crystal; space group; method; result
orthorhombic MnP₃O₉; P2₁2₁2₁; r2SCAN+U; calculated direct gap Eg^dir 1.98 eV
orthorhombic V₃Cr₂Ga₃ intermetallic; Imm2; r2SCAN; calculated energy band gap 0.00 eV
orthorhombic ZrRh₆Ga₅ intermetallic; Cmmm; r2SCAN; bulk modulus B 205 GPa
tetragonal YBaTe₂F; P4/mmm; r2SCAN+rVV10; VB1–VB2 splitting 0.44 eV
orthorhombic BiP₅O₁₄; Pnma; r2SCAN; "calculated direct gap Eg^dir 6.08 eV; calculated SOC-corrected band gap 4.89 eV"
rhombohedral LaNiPtAl intermetallic; R3m; r2SCAN; "electronic density of states N(EF) with SO coupling 0.55 per eV per atom; E_coh with spin-orbit coupling 5.15 eV per atom"
Ag3Te2; P4mm; r2SCAN+rVV10; "CIELAB lightness L* 59; CIE a* -4; colour coordinate b* -10; C* 11"
C12H12F4O8Zn; P-1; r2SCAN+rVV10 shifted to the HSE06 gap; "n(0) 1.64; electronic dielectric constant 2.68; index of refraction n for 589 nm light 1.67; double refraction at long wavelengths 0.210; double refraction for 589 nm light 0.238; Abbe number 28"